* bare Cu(111) slab, surface Cu atom (bonded to H and 9 Cu, and to Si of the adsorbate; 0.1 Å above the adsorbate-free surface's top heavy atom) beside intact adsorbed Si2H6, surface coverage 1.14 nm⁻²: r2SCAN ΔSCF on r2SCAN+rVV10 geometries (remark: its lab check passed, but had no case like this; partly dissociated, with a bond stretched by over 18%; at best metastable, as a reacted form is lower) binding energy Eb of the copper 2p3/2 level with respect to the Fermi energy after calibration to one experimental line 933.00 eV, XPS chemical shift of Cu 2p3/2 from the substrate component 0.20 eV, initial-state contribution to the substrate-referenced copper 2p3/2 binding-energy shift 0.19 eV, Cu 2p3/2 final-state shift vs. the substrate line 0.01 eV